DFT results

Hf on Si's site next to Mg on Si's site in β-Si3N4 (P63/m) (charge -1, C1 but nearly Cs symmetry, local vibrational mode: the highest of 2, mostly of atoms other than the defect's Mg) was studied in DFT-r2SCAN, where its harmonic wavenumber equals 1219 cm-1.